Simulation summary

formula, space group, method, result
hexagonal Y₃PtGa₅, "P6̄2m, no. 189", r2SCAN, nearest-neighbour Ga–Ga distance 2.70 Å; nearest-neighbour Pt–Ga distance 2.70 Å; nearest-neighbour Y–Pt distance 2.89 Å
La2MgAs2, P4/mbm, r2SCAN+rVV10, nearest-neighbour La–As distance 2.96 Å; nearest-neighbour Mg–As distance 2.98 Å
cubic AgSe₂, "Pa3̄, no. 205", r2SCAN, nearest-neighbour Se–Se distance 2.31 Å; nearest-neighbour Ag–Se distance 2.76 Å
tetragonal La₂Sc₂BiSb, "I4mm, no. 107", r2SCAN+rVV10, nearest-neighbour Sc–Sb distance 3.06 Å; nearest-neighbour Sc–Bi distance 3.13 Å; nearest-neighbour La–Sb distance 3.32 Å; nearest-neighbour La–Bi distance 3.33 Å
monoclinic Tl₆I₅Cl, "C2/m, no. 12", r2SCAN+rVV10, nearest-neighbour Tl–Cl distance 3.20 Å; nearest-neighbour Tl–I distance 3.43 Å
tetragonal Sc₄Ir₃Ga, "P4/mmm, no. 123", r2SCAN, nearest-neighbour Sc–Ir distance 2.79 Å; nearest-neighbour Sc–Ga distance 2.82 Å
monoclinic Sc₆AgIn₃, "P2₁/m, no. 11", r2SCAN, nearest-neighbour Sc–Ag distance 2.77 Å; nearest-neighbour Sc–In distance 2.96 Å; nearest-neighbour Sc–Sc distance 3.11 Å
orthorhombic MnCu₅Al₆, "Immm, no. 71", r2SCAN, nearest-neighbour Cu–Al distance 2.54 Å; nearest-neighbour Mn–Al distance 2.56 Å
cubic Sc₄PtAl, "F4̄3m, no. 216", r2SCAN, nearest-neighbour Sc–Pt distance 2.66 Å; nearest-neighbour Al–Al distance 2.91 Å; nearest-neighbour Sc–Al distance 3.04 Å
triclinic CsZnVP₆O₁₈, "P1, no. 1", r2SCAN+U, nearest-neighbour P–O distance 1.48 Å; nearest-neighbour V–O distance 2.00 Å; nearest-neighbour Zn–O distance 2.04 Å; nearest-neighbour Cs–O distance 3.08 Å
triclinic C₁₅H₁₃FN₂O₃, "P1̄, no. 2", r2SCAN+rVV10, nearest-neighbour H–O distance 0.98 Å; nearest-neighbour H–N distance 1.02 Å; nearest-neighbour C–H distance 1.08 Å; nearest-neighbour C–O distance 1.24 Å; nearest-neighbour C–F distance 1.35 Å; nearest-neighbour C–C distance 1.38 Å
Cs2U3RuO12, R-3m, r2SCAN, nearest-neighbour Ru–O distance 1.97 Å; nearest-neighbour U–O distance 2.01 Å; nearest-neighbour Cs–O distance 3.35 Å
rhombohedral Li₃Y₃NpTe₈, "R3̄m, no. 166", r2SCAN+rVV10, nearest-neighbour Li–Te distance 3.03 Å; nearest-neighbour Np–Te distance 3.06 Å; nearest-neighbour Y–Te distance 3.07 Å
monoclinic Sr₂CdRhO₆, "P2₁/c, no. 14", r2SCAN, nearest-neighbour Rh–O distance 1.93 Å; nearest-neighbour Cd–O distance 2.23 Å; nearest-neighbour Sr–O distance 2.49 Å
tetragonal Mg₃ZrZn₄, "P4/mmm, no. 123", r2SCAN, nearest-neighbour Mg–Zn distance 2.81 Å; nearest-neighbour Zr–Zn distance 2.85 Å
triclinic Y₆CuBr₁₀, "P1̄, no. 2", r2SCAN+rVV10, nearest-neighbour Y–Cu distance 2.65 Å; nearest-neighbour Y–Br distance 2.80 Å
trigonal TaCrGaC, "P3̄m1, no. 164", r2SCAN, nearest-neighbour Cr–C distance 2.03 Å; nearest-neighbour Ta–C distance 2.17 Å; nearest-neighbour Cr–Ga distance 2.73 Å
monoclinic (VO)₂F₄·3H₂O, "C2/c, no. 15", r2SCAN+U+rVV10, nearest-neighbour O–H distance 0.98 Å; nearest-neighbour V–O distance 1.59 Å; nearest-neighbour H–F distance 1.72 Å; nearest-neighbour V–F distance 1.93 Å
monoclinic Cs₂KGaI₄, "P2/m, no. 10", r2SCAN+rVV10, nearest-neighbour Ga–I distance 3.38 Å; nearest-neighbour K–I distance 3.48 Å; nearest-neighbour Cs–I distance 3.75 Å
trigonal Ba₃Tm₂ReO₉, "P3̄m1, no. 164", r2SCAN, nearest-neighbour Re–O distance 1.92 Å; nearest-neighbour Tm–O distance 2.12 Å; nearest-neighbour Ba–O distance 2.88 Å
NbW4Mo5, P4/mmm, r2SCAN, nearest-neighbour W–Mo distance 2.73 Å; nearest-neighbour Nb–Mo distance 2.78 Å
monoclinic Sr₂AgNpO₆, "C2/m, no. 12", r2SCAN, nearest-neighbour Np–O distance 1.97 Å; nearest-neighbour Ag–O distance 2.14 Å; nearest-neighbour Sr–O distance 2.47 Å
orthorhombic V₂Ir₃Pt, "Cmmm, no. 65", r2SCAN, nearest-neighbour V–Ir distance 2.68 Å; nearest-neighbour Ir–Pt distance 2.69 Å
Mg2Cu2Ga, Immm, r2SCAN, nearest-neighbour Cu–Cu distance 2.42 Å; nearest-neighbour Cu–Ga distance 2.43 Å; nearest-neighbour Mg–Cu distance 2.73 Å
rhombohedral Dy₂Fe₁₇N₃, "R3̄m, no. 166", r2SCAN, nearest-neighbour Fe–N distance 1.88 Å; nearest-neighbour Fe–Fe distance 2.42 Å; nearest-neighbour Dy–N distance 2.51 Å
cubic CrFeRuGe, "F4̄3m, no. 216", r2SCAN, nearest-neighbour Cr–Fe distance 2.53 Å; nearest-neighbour Cr–Ru distance 2.53 Å; nearest-neighbour Fe–Ge distance 2.53 Å
hexagonal Au₂InSb, "P6̄m2, no. 187", r2SCAN, nearest-neighbour Au–Au distance 2.77 Å; nearest-neighbour Au–In distance 2.87 Å; nearest-neighbour Au–Sb distance 2.88 Å
monoclinic Ca₂CrVO₆, "P2₁/c, no. 14", r2SCAN+U, nearest-neighbour V–O distance 1.87 Å; nearest-neighbour Cr–O distance 1.96 Å; nearest-neighbour Ca–O distance 2.34 Å
cubic Ba₄TiNb₃O₁₂, "Im3̄m, no. 229", r2SCAN+U, nearest-neighbour Ti–O distance 2.03 Å; nearest-neighbour Nb–O distance 2.04 Å; nearest-neighbour Ba–O distance 2.88 Å
hexagonal RbMnBr₃, "P6₃/mmc, no. 194", r2SCAN+U+rVV10, nearest-neighbour Mn–Br distance 2.68 Å; nearest-neighbour Rb–Br distance 3.71 Å
Na3Y2(BO3)3, Amm2, r2SCAN, nearest-neighbour B–O distance 1.36 Å; nearest-neighbour Na–O distance 2.29 Å; nearest-neighbour Y–O distance 2.31 Å
orthorhombic RbPu₂Cl₇, "Cmmm, no. 65", r2SCAN+rVV10, nearest-neighbour Pu–Cl distance 2.70 Å; nearest-neighbour Rb–Cl distance 3.67 Å